Computed values

Task: estimate the DFT (PBE) result for As replacing Se (next to 3 Pt) in Sn₂PtS₄Se₂ [P3m1] (1/8 substitution) (remark: doubtful: it includes the strain energy of another functional's geometry).
Answer: ΔE_sub 0.8 eV